Q: What does mBJ give for w-BN (P63mc) (+0.8% biaxial strain in the (11-20) plane)?
A: The mh* (harmonic average over directions) is 0.709 m₀.

Q: What does GFN1-xTB (tight binding) give for zinc-blende boron arsenide (-1.5% (001) biaxial strain)?
A: The mh* (harmonic average over directions) is 0.201 m₀, the E_strain is 6.176 meV per atom and the average in-plane stress (tensile positive) is -5.148 GPa.

Q: What does PBEsol give for OsAs₂ (Pnnm) (same cell size and shape as FeAs₂) (remark: doubtful)?
A: The mh* (harmonic average over directions) is 0.924 m₀.

Q: What does PBEsol give for MgCaGe₂O₆ (R3̄) (remark: doubtful)?
A: The mh* (harmonic average over directions) is 7.359 m₀.

Q: What does LDA give for wurtzite ZnO (P63mc) (+2.25% biaxial strain in the (0001) plane, other dimensions held)?
A: The mh* (harmonic average over directions) is 0.483 m₀, the E_strain is 12.97 meV per atom and the average in-plane stress (tensile positive) is 7.788 GPa.
Measurements on unstrained ZnO (P63mc) find a hole mass of 0.59 m_e (overall value).

Task: estimate the PBEsol result for Rb2Te (Fm-3m) (on the lattice of Rb2Se) (remark: doubtful).
Answer: mh* (harmonic average over directions) 1.681 m₀

Task: estimate the LDA result for wurtzite cadmium telluride (P6₃mc).
Answer: mh* (harmonic average over directions) 0.146 m₀
Measurements on CdTe (F-43m) find a hole mass of 0.63 m_e.

Q: What does LDA give for wulfenite (lead(II) molybdate) (I4₁/a)?
A: The mh* (harmonic average over directions) is 1.217 m₀.

Task: estimate the GFN1-xTB (tight binding) result for zinc-blende Si₀.₅Ge₀.₅ (at 0.5 GPa).
Answer: mh* (harmonic average over directions) 0.210 m₀

Task: estimate the GLLB-SC result for BeCdSSe (P3m1) (-1.5% biaxial strain in the (0001) plane).
Answer: mh* (harmonic average over directions) 0.445 m₀

Q: What does PBEsol give for 3C-SiC (F-43m) (+4.5% biaxial strain in the (110) plane, other dimensions held)?
A: The mh* (harmonic average over directions) is 0.485 m₀, the E_strain is 68.90 meV per atom and the average in-plane stress (tensile positive) is 21.89 GPa.
In the lab, unstrained SiC (3C, F-43m) shows a hole mass of 0.45 m_e.

Task: estimate the PBEsol result for Na₂Te (sodium telluride) (Fm3̄m) (at 2 GPa).
Answer: mh* (harmonic average over directions) 0.607 m₀, Voigt–Reuss–Hill shear modulus 11.83 GPa, aggregate Young's modulus Y (VRH) 31.15 GPa, elastic tensor component C11 42.24 GPa and elastic tensor component C12 21.47 GPa